{"compound": "FeRuBi2O6", "space_group": "R3", "system": "under uniaxial strain of -1.6% in the [0001] direction", "method": "r2SCAN", "unit cell dimension a [Å]": 5.647, "lattice parameter c [Å]": 13.50, "ρ_calc [g cm⁻³]": 8.967, "mean NN distance [Å]": 2.081, "shortest Fe–neighbor distance in the first coordination shell [Å]": 1.976, "maximum distance from Fe to its first-shell neighbors [Å]": 2.111}
{"compound": "NaBiTi2O6 (BNT)", "space_group": "R3", "system": "under uniaxial strain of +1.6% in the [0001] direction", "method": "r2SCAN", "unit cell dimension a [Å]": 5.450, "lattice parameter c [Å]": 13.86, "ρ_calc [g cm⁻³]": 5.919, "mean NN distance [Å]": 1.961, "shortest Na–neighbor distance in the first coordination shell [Å]": 2.452, "maximum distance from Na to its first-shell neighbors [Å]": 2.493, "measured": "unstrained Na0.5Bi0.5TiO3 (alloy, rhombohedral perovskite, R3c): density = 6.01 g/cm³ (ceramic, X-ray density, powder XRD Rietveld)"}
{"compound": "Ga2PSb", "space_group": "P-4m2", "system": "+1.5% biaxial strain in the (001) plane", "method": "PBEsol", "unit cell dimension a [Å]": 4.137, "lattice parameter c [Å]": 5.715, "ρ_calc [g cm⁻³]": 4.960, "mean NN distance [Å]": 2.474, "shortest Sb–neighbor distance in the first coordination shell [Å]": 2.603, "maximum distance from Sb to its first-shell neighbors [Å]": 2.603}
{"compound": "Ni12Fe3Mn", "space_group": "P4/mmm", "system": "biaxially strained by -1.6% in the (001) plane", "method": "PBEsol", "unit cell dimension a [Å]": 3.440, "lattice parameter c [Å]": 14.22, "ρ_calc [g cm⁻³]": 9.150, "mean NN distance [Å]": 2.432, "shortest Ni–neighbor distance in the first coordination shell [Å]": 2.432, "maximum distance from Ni to its first-shell neighbors [Å]": 2.497}
{"compound": "CuNiMnO4", "space_group": "Cmcm", "method": "PBE+U", "unit cell dimension a [Å]": 5.635, "b lattice parameter [Å]": 8.850, "lattice parameter c [Å]": 6.176}
{"compound": "Ga4PN3", "space_group": "P-43m", "system": "biaxially strained by -2% in the (111) plane", "method": "PBEsol", "unit cell dimension a [Å]": 4.696, "ρ_calc [g cm⁻³]": 5.646, "mean NN distance [Å]": 2.005, "shortest Ga–neighbor distance in the first coordination shell [Å]": 1.973, "maximum distance from Ga to its first-shell neighbors [Å]": 2.208, "strain perpendicular to the (111) plane [%]": 1.060}
{"compound": "monoclinic dirubidium molybdate", "system": "under uniaxial strain of +0.75% in the [100] direction", "method": "PBEsol", "unit cell dimension a [Å]": 12.84, "b lattice parameter [Å]": 6.186, "lattice parameter c [Å]": 7.805, "ρ_calc [g cm⁻³]": 3.942, "mean NN distance [Å]": 2.071, "shortest Rb–neighbor distance in the first coordination shell [Å]": 2.805, "measured": "unstrained Rb2MoO4 (I, monoclinic, C2/m): density = 3.877 g/cm³ (X-ray powder diffraction)"}
{"compound": "ordered Sn0.0625Ge0.0625Si0.875", "space_group": "P-42m", "system": "biaxially strained by +1.6% in the (001) plane", "method": "PBE", "unit cell dimension a [Å]": 5.643, "lattice parameter c [Å]": 10.97, "ρ_calc [g cm⁻³]": 2.778, "mean NN distance [Å]": 2.407, "shortest Si–neighbor distance in the first coordination shell [Å]": 2.385, "maximum distance from Si to its first-shell neighbors [Å]": 2.564}
{"compound": "CSi3", "space_group": "P3m1", "system": "biaxially strained by +1.2% in the (0001) plane", "method": "r2SCAN", "unit cell dimension a [Å]": 3.458, "lattice parameter c [Å]": 11.62, "ρ_calc [g cm⁻³]": 2.657, "mean NN distance [Å]": 2.051, "shortest C–neighbor distance in the first coordination shell [Å]": 1.903, "maximum distance from C to its first-shell neighbors [Å]": 2.075}
{"compound": "HfMoN2", "space_group": "P-6m2", "method": "PBEsol", "unit cell dimension a [Å]": 2.975, "lattice parameter c [Å]": 5.514, "ρ_calc [g cm⁻³]": 11.88, "mean NN distance [Å]": 2.180, "shortest Mo–neighbor distance in the first coordination shell [Å]": 2.156, "maximum distance from Mo to its first-shell neighbors [Å]": 2.156}
{"compound": "AlBN2", "space_group": "Pmm2", "method": "rev-vdW-DF2", "unit cell dimension a [Å]": 2.768, "b lattice parameter [Å]": 6.260, "lattice parameter c [Å]": 5.022, "ρ_calc [g cm⁻³]": 2.511, "mean NN distance [Å]": 1.541}
{"compound": "Al3Cu2", "space_group": "P-3m1", "method": "PBE", "unit cell dimension a [Å]": 4.145, "lattice parameter c [Å]": 5.047, "ρ_calc [g cm⁻³]": 4.600, "mean NN distance [Å]": 2.480, "measured": "a = 4.106, c = 5.094 Å (τ3)"}
{"compound": "Cu2Ca3O4Cl2", "space_group": "I4/mmm", "system": "under uniaxial strain of -1.2% in the [001] direction", "method": "r2SCAN", "unit cell dimension a [Å]": 3.841, "lattice parameter c [Å]": 21.28, "ρ_calc [g cm⁻³]": 4.043, "mean NN distance [Å]": 2.230, "shortest Ca–neighbor distance in the first coordination shell [Å]": 2.465, "maximum distance from Ca to its first-shell neighbors [Å]": 2.490, "measured": "unstrained Cu2Ca3O4Cl2 (I4/mmm): a = 3.863 Å (powder)"}
{"compound": "Sn2ZnO3", "space_group": "C2/m", "method": "r2SCAN", "unit cell dimension a [Å]": 9.500, "b lattice parameter [Å]": 5.387, "lattice parameter c [Å]": 8.212, "ρ_calc [g cm⁻³]": 5.984, "mean NN distance [Å]": 2.106, "interaxial angle β in the conventional cell [degrees]": 112.1}
{"compound": "C11b niobium disilicide", "space_group": "I4/mmm", "method": "LDA", "unit cell dimension a [Å]": 3.244, "lattice parameter c [Å]": 8.164, "ρ_calc [g cm⁻³]": 5.761, "mean NN distance [Å]": 2.662, "measured": "NbSi2 (CrSi2 type, P6222): density = 5.65 g/cm³ (from lattice parameters)"}
{"compound": "WNbS4", "system": "nanosheet", "method": "r2SCAN", "unit cell dimension a [Å]": 3.273, "b lattice parameter [Å]": 5.689, "mean NN distance [Å]": 2.422, "height difference Δz between the highest and lowest atoms [Å]": 3.120, "shortest W–neighbor distance in the first coordination shell [Å]": 2.411, "maximum distance from W to its first-shell neighbors [Å]": 2.425}
{"compound": "GaAlBi2", "space_group": "P3m1", "system": "+1% biaxial strain in the (0001) plane", "method": "PBEsol", "unit cell dimension a [Å]": 4.515, "lattice parameter c [Å]": 7.320, "ρ_calc [g cm⁻³]": 6.613, "mean NN distance [Å]": 2.754, "shortest Bi–neighbor distance in the first coordination shell [Å]": 2.750, "maximum distance from Bi to its first-shell neighbors [Å]": 2.768}
{"compound": "ScGe2TaO6", "space_group": "Fm-3m", "system": "pressure: 12 GPa", "method": "PBE", "unit cell dimension a [Å]": 7.874, "ρ_calc [g cm⁻³]": 6.356, "mean NN distance [Å]": 2.114, "shortest Ta–neighbor distance in the first coordination shell [Å]": 1.939, "maximum distance from Ta to its first-shell neighbors [Å]": 1.939, "relative volume variation [%]": -6.264}
{"compound": "Zn2SnMgO4", "space_group": "C2/m", "method": "r2SCAN", "unit cell dimension a [Å]": 10.14, "b lattice parameter [Å]": 3.039, "lattice parameter c [Å]": 6.165, "ρ_calc [g cm⁻³]": 5.953, "mean NN distance [Å]": 2.118, "interaxial angle β in the conventional cell [degrees]": 97.08}
{"compound": "Ni2Co2GeSi3", "space_group": "Pm", "system": "biaxially strained by -3% in the (100) plane", "method": "PBEsol", "unit cell dimension a [Å]": 5.389, "b lattice parameter [Å]": 3.060, "lattice parameter c [Å]": 5.614, "ρ_calc [g cm⁻³]": 7.034, "mean NN distance [Å]": 2.262, "shortest Si–neighbor distance in the first coordination shell [Å]": 2.233}
{"compound": "Co3Ca2As4", "space_group": "I4/mmm", "method": "PBE", "unit cell dimension a [Å]": 3.985, "lattice parameter c [Å]": 39.54}
{"compound": "In8CuAg3", "space_group": "C222", "system": "under uniaxial strain of -0.8% in the [100] direction", "method": "r2SCAN", "unit cell dimension a [Å]": 5.540, "b lattice parameter [Å]": 9.558, "lattice parameter c [Å]": 9.811, "ρ_calc [g cm⁻³]": 8.347, "mean NN distance [Å]": 2.854, "shortest Cu–neighbor distance in the first coordination shell [Å]": 2.770}
{"compound": "W3MoS4Se4", "space_group": "Pmm2", "system": "+2% biaxial strain in the (010) plane", "method": "PBE+D3(BJ)", "unit cell dimension a [Å]": 3.277, "b lattice parameter [Å]": 12.37, "lattice parameter c [Å]": 5.677, "ρ_calc [g cm⁻³]": 7.876, "mean NN distance [Å]": 2.483, "shortest W–neighbor distance in the first coordination shell [Å]": 2.435}
{"compound": "tetragonal potassium metaniobate", "method": "PBE", "unit cell dimension a [Å]": 3.994, "ρ_calc [g cm⁻³]": 4.453, "mean NN distance [Å]": 2.099, "measured": "a = 3.996, c = 4.063 Å (tetragonal perovskite, powder neutron diffraction); KNbO3 (rhombic, Amm2): density = 4.64 g/cm³"}